{"compound": "CuZn2WO6", "space_group": "P1, triclinic", "system": "neutral oxygen vacancy (site 1 of 6), 30-atom host supercell", "method": "r2SCAN+rVV10", "calculated widest gap near the Fermi level [eV]": 0.523, "calculated gap between filled and empty levels [eV]": 0.000}